CsAcZnSe3 in Cmcm by r²SCAN+rVV10 -> quadrupole coupling size (Zn) 16.1 MHz, highest NQR line (Zn) 4.82 MHz, field gradient Vzz (Ac) 14.5 ×10²¹ V/m², field gradient's asymmetry (Ac) 0.23
GdMnGe in Pnma by r²SCAN -> mean interband ε2 from 800 to 2500 nm 26
Gd2GeI2 in P-3m1 by HSE -> theoretical least direct gap 0.50 eV, theoretical band gap with spin-orbit coupling 0.42 eV
Fe2Pd8Si in C2/m by r²SCAN -> site moments (Fe) 3.48 μB
HgIn3Br3 in R-3 by r²SCAN+rVV10 -> electrons per atom (filled shells, Hg 5d) 9.9, band centre from the valence band top (filled shells, Hg 5d) -7.06 eV, electrons per atom (filled shells, In 5s) 1.8, band centre from the valence band top (filled shells, In 5s) -3.70 eV, electrons per atom (filled shells, In 5p) 1.2, electrons per atom (filled shells, Br 4p) 5.3
Cs2CeGdS4 in P-3m1 by r²SCAN+rVV10 -> electron mass (in the ab plane) 0.65 m_e, electron mass (along c) 0.63 m_e
Cu6MgOF11 in P1 by r²SCAN+U -> energy above hull 107 meV/atom, density 4.51 g/cm³
LaCu3Zn2 in Cmmm by r²SCAN -> field gradient Vzz (La) 5.47 ×10²¹ V/m², field gradient's asymmetry (La) 0.24, quadrupole coupling size (La) 27.3 MHz, highest NQR line (La) 5.81 MHz, field gradient Vzz (Zn) 2.92 ×10²¹ V/m², field gradient's asymmetry (Zn) 0.74